First-principles data

the reaction Sc(acac)3(g) + SiHCl3(g) → ScSi(s) + 9/2 C2H2(g) + 6 CO(g) + 5 H2(g) + 3 HCl(g) (acac: acetylacetonate) was studied in RPBE//rev-vdW-DF2 (remark: this method missed its lab check, putting depositions too far uphill), where its electronic energy change of the reaction, ΔE equals 24.21 eV, its ΔG$_{rxn}$ (200 °C, each gas at 1 bar) equals 10.54 eV, its ΔG$_{rxn}$ (300 °C, each gas at 1 bar) equals 8.13 eV and its ΔG$_{rxn}$ (400 °C, each gas at 1 bar) equals 5.72 eV.
Within r2SCAN+rVV10//rev-vdW-DF2, the reaction MoOCl4(g) + 3 HCOOH(g) → Mo(s) + 3 CO2(g) + 4 HCl(g) + H2O(g) (remark: this method missed its lab check, putting depositions too far uphill) is found to have an electronic energy change of the reaction, ΔE of 0.90 eV, a ΔG$_{rxn}$ (200 °C, each gas at 1 bar) of -1.88 eV, a ΔG$_{rxn}$ (300 °C, each gas at 1 bar) of -2.38 eV and a ΔG$_{rxn}$ (400 °C, each gas at 1 bar) of -2.89 eV.
the reaction NiCp2(g) + 10 H2O2(g) → Ni(s) + 10 CO2(g) + 15 H2(g) was studied in RPBE//rev-vdW-DF2 (remark: this method missed its lab check, putting depositions too far uphill), where its electronic energy change of the reaction, ΔE equals -28.68 eV, its ΔG$_{rxn}$ (200 °C, each gas at 1 bar) equals -39.09 eV, its ΔG$_{rxn}$ (300 °C, each gas at 1 bar) equals -40.68 eV and its ΔG$_{rxn}$ (400 °C, each gas at 1 bar) equals -42.30 eV.
the reaction 49/13 ZrAl3(s) + Zr(N(CH3)2)3Cp(g) → 27/13 Al4C3(s) + 3 AlN(s) + 62/13 ZrC(s) + 23/2 H2(g) was studied in RPBE//rev-vdW-DF2 (remark: this method missed its lab check, putting depositions too far uphill), where its electronic energy change of the reaction, ΔE equals -4.07 eV, its ΔG$_{rxn}$ (200 °C, each gas at 1 bar) equals -11.74 eV, its ΔG$_{rxn}$ (300 °C, each gas at 1 bar) equals -12.77 eV and its ΔG$_{rxn}$ (400 °C, each gas at 1 bar) equals -13.85 eV.
Within RPBE//rev-vdW-DF2, the reaction Ni(iPr-dad)2(g) + SiCl4(g) + 8 H2(g) → NiSi(s) + 4 CH3CHCH2(g) + 2 C2H4(g) + 4 HCl(g) + 4 NH3(g) (iPr-dad: 1,4-diisopropyl-1,4-diazabutadiene) (remark: this method missed its lab check, putting depositions too far uphill) is found to have an electronic energy change of the reaction, ΔE of -0.68 eV, a ΔG$_{rxn}$ (200 °C, each gas at 1 bar) of -4.54 eV, a ΔG$_{rxn}$ (300 °C, each gas at 1 bar) of -5.46 eV and a ΔG$_{rxn}$ (400 °C, each gas at 1 bar) of -6.36 eV.
the reaction Rh(hfac)(CO)2(g) + 5/2 O2(g) → Rh(s) + 5/2 CF2O(g) + 2 CO2(g) + 5/2 CO(g) + HF(g) (hfac: hexafluoroacetylacetonate) was studied in RPBE//rev-vdW-DF2 (remark: this method missed its lab check, putting depositions too far uphill), where its electronic energy change of the reaction, ΔE equals -9.02 eV, its ΔG$_{rxn}$ (200 °C, each gas at 1 bar) equals -12.56 eV, its ΔG$_{rxn}$ (300 °C, each gas at 1 bar) equals -13.24 eV and its ΔG$_{rxn}$ (400 °C, each gas at 1 bar) equals -13.92 eV.
Within r2SCAN+rVV10//rev-vdW-DF2, the reaction Co(iPr-amd)2(g) + 2 SiH4(g) → CoSi2(s) + 2 CH3CH(CH3)NC(CH3)NC(CH3)CH3(g) + 5 H2(g) (iPr-amd: N,N'-diisopropylacetamidinate) (remark: this method missed its lab check, putting depositions too far uphill) is found to have an electronic energy change of the reaction, ΔE of -0.31 eV, a ΔG$_{rxn}$ (200 °C, each gas at 1 bar) of -3.31 eV, a ΔG$_{rxn}$ (300 °C, each gas at 1 bar) of -3.85 eV and a ΔG$_{rxn}$ (400 °C, each gas at 1 bar) of -4.39 eV.
the reaction 106/5 CuAl(s) + Cu(acac)2(g) → 37/15 Cu9Al4(s) + 4/3 Al2O3(s) + 13/6 Al4C3(s) + 7/2 CH4(g) (acac: acetylacetonate) was studied in r2SCAN+rVV10//rev-vdW-DF2 (remark: this method missed its lab check, putting depositions too far uphill), where its electronic energy change of the reaction, ΔE equals -18.86 eV, its ΔG$_{rxn}$ (200 °C, each gas at 1 bar) equals -19.88 eV, its ΔG$_{rxn}$ (300 °C, each gas at 1 bar) equals -20.00 eV and its ΔG$_{rxn}$ (400 °C, each gas at 1 bar) equals -20.13 eV.
the reaction 1/2 [Cu(iPr-amd)]2(g) + 7/2 [AlH(CH3)2]2(g) → CuAl2(s) + Al(iPr-amd)(CH3)2(g) + 4 Al(CH3)3(g) + 7/2 H2(g) (iPr-amd: N,N'-diisopropylacetamidinate) was studied in optB88-vdW//rev-vdW-DF2 (remark: this method missed its lab check, putting depositions too far uphill), where its electronic energy change of the reaction, ΔE equals 0.14 eV, its ΔG$_{rxn}$ (200 °C, each gas at 1 bar) equals -3.15 eV, its ΔG$_{rxn}$ (300 °C, each gas at 1 bar) equals -3.78 eV and its ΔG$_{rxn}$ (400 °C, each gas at 1 bar) equals -4.42 eV.
Within optB88-vdW//rev-vdW-DF2, TaBr$_{5}$(g) + (9/2) SiH$_{2}$Cl$_{2}$(g) = TaSi$_{2}$(s) + (5/2) SiBr$_{2}$(g) + 9 HCl(g) (remark: this method missed its lab check, putting depositions too far uphill) is found to have an electronic energy change of the reaction, ΔE of 9.63 eV, a ΔG$_{rxn}$ (200 °C, each gas at 1 bar) of 5.54 eV, a ΔG$_{rxn}$ (300 °C, each gas at 1 bar) of 4.75 eV and a ΔG$_{rxn}$ (400 °C, each gas at 1 bar) of 3.95 eV.
Within r2SCAN+rVV10//rev-vdW-DF2, the reaction Hf(CH3O)(MeCp)2(CH3)(g) + 1/2 Si2H6(g) → HfSi(s) + 2 cyclo[C(CH2)CHCHCHCH](g) + HCHO(g) + 5/2 H2(g) + CH4(g) (remark: this method missed its lab check, putting depositions too far uphill) is found to have an electronic energy change of the reaction, ΔE of 5.49 eV, a ΔG$_{rxn}$ (200 °C, each gas at 1 bar) of 1.81 eV, a ΔG$_{rxn}$ (300 °C, each gas at 1 bar) of 1.16 eV and a ΔG$_{rxn}$ (400 °C, each gas at 1 bar) of 0.50 eV.
the reaction RuH2(PF3)4(g) + AlH(CH3)2(g) → RuAl(s) + 4 PF3(g) + 1/2 H2(g) + 2 CH4(g) was studied in rev-vdW-DF2 (remark: this method missed its lab check, putting depositions too far uphill), where its electronic energy change of the reaction, ΔE equals -0.92 eV, its ΔG$_{rxn}$ (200 °C, each gas at 1 bar) equals -3.91 eV, its ΔG$_{rxn}$ (300 °C, each gas at 1 bar) equals -4.51 eV and its ΔG$_{rxn}$ (400 °C, each gas at 1 bar) equals -5.09 eV.
Within RPBE//rev-vdW-DF2, 5 TiI4 (g) + 32 SiHCl3 (g) → Ti5Si3 (s) + 9 SiCl4 (g) + 20 SiCl3I (g) + 16 H2 (g) (remark: this method missed its lab check, putting depositions too far uphill) is found to have an electronic energy change of the reaction, ΔE of 7.31 eV, a ΔG$_{rxn}$ (200 °C, each gas at 1 bar) of 4.18 eV, a ΔG$_{rxn}$ (300 °C, each gas at 1 bar) of 3.66 eV and a ΔG$_{rxn}$ (400 °C, each gas at 1 bar) of 3.12 eV.
the reaction Co(tmeda)Cl2(g) + HCHO(g) → Co(s) + CH3N(CH3)CHCHN(CH3)CH3(g) + CO(g) + H2(g) + 2 HCl(g) (tmeda: tetramethylethylenediamine) was studied in RPBE//rev-vdW-DF2 (remark: this method missed its lab check, putting depositions too far uphill), where its electronic energy change of the reaction, ΔE equals 1.73 eV, its ΔG$_{rxn}$ (200 °C, each gas at 1 bar) equals -0.71 eV, its ΔG$_{rxn}$ (300 °C, each gas at 1 bar) equals -1.12 eV and its ΔG$_{rxn}$ (400 °C, each gas at 1 bar) equals -1.53 eV.
Within rev-vdW-DF2, the reaction Zr(N(CH3)2)3Cp(g) + 3 SiH2I2(g) → ZrSi2(s) + CpH(g) + SiI4(g) + 3 CH3NCH2(g) + 3 H2(g) + 2 HI(g) (remark: this method missed its lab check, putting depositions too far uphill) is found to have an electronic energy change of the reaction, ΔE of 5.07 eV, a ΔG$_{rxn}$ (200 °C, each gas at 1 bar) of 0.81 eV, a ΔG$_{rxn}$ (300 °C, each gas at 1 bar) of 0.05 eV and a ΔG$_{rxn}$ (400 °C, each gas at 1 bar) of -0.71 eV.
the reaction MoCl$_{5}$(g) + 13/3 SiH$_{3}$Cl(g) → MoSi$_{2}$(s) + 7/3 SiCl$_{4}$(g) + 13/2 H$_{2}$(g) was studied in optB88-vdW//rev-vdW-DF2 (remark: this method missed its lab check, putting depositions too far uphill), where its electronic energy change of the reaction, ΔE equals -4.55 eV, its ΔG$_{rxn}$ (200 °C, each gas at 1 bar) equals -5.95 eV, its ΔG$_{rxn}$ (300 °C, each gas at 1 bar) equals -6.20 eV and its ΔG$_{rxn}$ (400 °C, each gas at 1 bar) equals -6.46 eV.
Within optB88-vdW//rev-vdW-DF2, the reaction Ni(iPr-amd)2(g) + 5/2 [AlH(CH3)2]2(g) → NiAl3(s) + 2 Al(iPr-amd)(CH3)2(g) + CH3(g) + 5 CH4(g) (iPr-amd: N,N'-diisopropylacetamidinate) (remark: this method missed its lab check, putting depositions too far uphill) is found to have an electronic energy change of the reaction, ΔE of -5.40 eV, a ΔG$_{rxn}$ (200 °C, each gas at 1 bar) of -7.61 eV, a ΔG$_{rxn}$ (300 °C, each gas at 1 bar) of -8.11 eV and a ΔG$_{rxn}$ (400 °C, each gas at 1 bar) of -8.58 eV.
Ti(N(CH$_{3}$)$_{2}$)4 + 2 SiH$_{2}$Cl$_{2}$ → TiSi$_{2}$ + 2 HN(CH$_{3}$)$_{2}$ + 2 CH$_{3}$NCH$_{2}$ + 4 HCl, with TiSi$_{2}$ as the solid and all other species gaseous was studied in RPBE//rev-vdW-DF2 (remark: this method missed its lab check, putting depositions too far uphill), where its electronic energy change of the reaction, ΔE equals 4.57 eV, its ΔG$_{rxn}$ (200 °C, each gas at 1 bar) equals 1.15 eV, its ΔG$_{rxn}$ (300 °C, each gas at 1 bar) equals 0.48 eV and its ΔG$_{rxn}$ (400 °C, each gas at 1 bar) equals -0.19 eV.
Within rev-vdW-DF2, the reaction Ru(EtCp)(dmpd)(g) + 10 O3(g) → Ru(s) + 14 CO2(g) + 8 H2(g) + 2 H2O(g) (dmpd: 2,4-dimethylpentadienyl) (remark: this method missed its lab check, putting depositions too far uphill) is found to have an electronic energy change of the reaction, ΔE of -72.25 eV, a ΔG$_{rxn}$ (200 °C, each gas at 1 bar) of -81.23 eV, a ΔG$_{rxn}$ (300 °C, each gas at 1 bar) of -82.89 eV and a ΔG$_{rxn}$ (400 °C, each gas at 1 bar) of -84.55 eV.
Within optB88-vdW//rev-vdW-DF2, the reaction 9/2 [Cu(iPr-amd)]2(g) + 9 [Al(CH3)2Cl]2(g) → Cu9Al4(s) + 9 Al(iPr-amd)Cl2(g) + 5 Al(CH3)3(g) + 21 CH3(g) (iPr-amd: N,N'-diisopropylacetamidinate) (remark: this method missed its lab check, putting depositions too far uphill) is found to have an electronic energy change of the reaction, ΔE of 29.10 eV, a ΔG$_{rxn}$ (200 °C, each gas at 1 bar) of 10.96 eV, a ΔG$_{rxn}$ (300 °C, each gas at 1 bar) of 7.65 eV and a ΔG$_{rxn}$ (400 °C, each gas at 1 bar) of 4.38 eV.
the reaction 2 Ni(iPr-dad)2(g) + SiCl4(g) → Ni2Si(s) + 2 iPr-dad(g) + 6 C2H4(g) + 4 HCN(g) + 4 HCl(g) (iPr-dad: 1,4-diisopropyl-1,4-diazabutadiene) was studied in RPBE//rev-vdW-DF2 (remark: this method missed its lab check, putting depositions too far uphill), where its electronic energy change of the reaction, ΔE equals 8.75 eV, its ΔG$_{rxn}$ (200 °C, each gas at 1 bar) equals -2.94 eV, its ΔG$_{rxn}$ (300 °C, each gas at 1 bar) equals -5.09 eV and its ΔG$_{rxn}$ (400 °C, each gas at 1 bar) equals -7.24 eV.
the reaction 1/2 [Cu(Me-amd)]2(g) + 2 [AlH(CH3)2]2(g) → CuAl(s) + Al(Me-amd)(CH3)2(g) + 2 Al(CH3)3(g) + 2 H2(g) (Me-amd: N,N'-dimethylacetamidinate) was studied in rev-vdW-DF2 (remark: this method missed its lab check, putting depositions too far uphill), where its electronic energy change of the reaction, ΔE equals -1.14 eV, its ΔG$_{rxn}$ (200 °C, each gas at 1 bar) equals -3.02 eV, its ΔG$_{rxn}$ (300 °C, each gas at 1 bar) equals -3.38 eV and its ΔG$_{rxn}$ (400 °C, each gas at 1 bar) equals -3.75 eV.
Within r2SCAN+rVV10//rev-vdW-DF2, the reaction 13 AlH(CH3)2(g) + [NiCl2]2(g) → Ni2Al3(s) + 6 Al(CH3)3(g) + 4 Al(CH3)2Cl(g) + 13/2 H2(g) (remark: this method missed its lab check, putting depositions too far uphill) is found to have an electronic energy change of the reaction, ΔE of -15.65 eV, a ΔG$_{rxn}$ (200 °C, each gas at 1 bar) of -15.28 eV, a ΔG$_{rxn}$ (300 °C, each gas at 1 bar) of -15.27 eV and a ΔG$_{rxn}$ (400 °C, each gas at 1 bar) of -15.25 eV.
Within rev-vdW-DF2, the reaction WOCl4(g) + CH3OH(g) → W(s) + CO(g) + 1/2 O2(g) + 4 HCl(g) (remark: this method missed its lab check, putting depositions too far uphill) is found to have an electronic energy change of the reaction, ΔE of 5.33 eV, a ΔG$_{rxn}$ (200 °C, each gas at 1 bar) of 2.63 eV, a ΔG$_{rxn}$ (300 °C, each gas at 1 bar) of 2.16 eV and a ΔG$_{rxn}$ (400 °C, each gas at 1 bar) of 1.69 eV.
the reaction Pt(acac)2(g) + 6 HCOOH(g) → Pt(s) + 16 CO(g) + 13 H2(g) (acac: acetylacetonate) was studied in optB88-vdW//rev-vdW-DF2 (remark: this method missed its lab check, putting depositions too far uphill), where its electronic energy change of the reaction, ΔE equals 18.76 eV, its ΔG$_{rxn}$ (200 °C, each gas at 1 bar) equals 0.56 eV, its ΔG$_{rxn}$ (300 °C, each gas at 1 bar) equals -2.51 eV and its ΔG$_{rxn}$ (400 °C, each gas at 1 bar) equals -5.58 eV.
the reaction Ni(iPr-amd)2(g) + 4 SiH2Cl2(g) → NiSi2(s) + 2 SiCl2(g) + 6 C2H4(g) + 4 HCN(g) + 5 H2(g) + 4 HCl(g) (iPr-amd: N,N'-diisopropylacetamidinate) was studied in r2SCAN+rVV10//rev-vdW-DF2 (remark: this method missed its lab check, putting depositions too far uphill), where its electronic energy change of the reaction, ΔE equals 18.59 eV, its ΔG$_{rxn}$ (200 °C, each gas at 1 bar) equals 5.52 eV, its ΔG$_{rxn}$ (300 °C, each gas at 1 bar) equals 3.17 eV and its ΔG$_{rxn}$ (400 °C, each gas at 1 bar) equals 0.81 eV.
the reaction Ni(s) + Zn(C2H5)2(g) → NiZn(s) + 3/2 C(s) + 5/2 CH4(g) was studied in r2SCAN+rVV10//rev-vdW-DF2 (remark: this method missed its lab check, putting depositions too far uphill), where its electronic energy change of the reaction, ΔE equals -2.99 eV, its ΔG$_{rxn}$ (200 °C, each gas at 1 bar) equals -3.74 eV, its ΔG$_{rxn}$ (300 °C, each gas at 1 bar) equals -3.87 eV and its ΔG$_{rxn}$ (400 °C, each gas at 1 bar) equals -4.01 eV.
Within RPBE//rev-vdW-DF2, the reaction 2 Ru(Me-amd)2(CO)2(g) + Si3H8(g) → Ru2Si3(s) + 4 CH3NCCH2(g) + 4 HCN(g) + 4 CO(g) + 10 H2(g) (Me-amd: N,N'-dimethylacetamidinate) (remark: this method missed its lab check, putting depositions too far uphill) is found to have an electronic energy change of the reaction, ΔE of 11.49 eV, a ΔG$_{rxn}$ (200 °C, each gas at 1 bar) of -3.28 eV, a ΔG$_{rxn}$ (300 °C, each gas at 1 bar) of -5.86 eV and a ΔG$_{rxn}$ (400 °C, each gas at 1 bar) of -8.46 eV.
Within RPBE//rev-vdW-DF2, the reaction Ir(hfac)(CO)2(g) + 5 NH3(g) → Ir(s) + 2 CO2(g) + 5 HCN(g) + 5/2 H2(g) + 6 HF(g) (hfac: hexafluoroacetylacetonate) (remark: this method missed its lab check, putting depositions too far uphill) is found to have an electronic energy change of the reaction, ΔE of 4.46 eV, a ΔG$_{rxn}$ (200 °C, each gas at 1 bar) of -3.30 eV, a ΔG$_{rxn}$ (300 °C, each gas at 1 bar) of -4.68 eV and a ΔG$_{rxn}$ (400 °C, each gas at 1 bar) of -6.07 eV.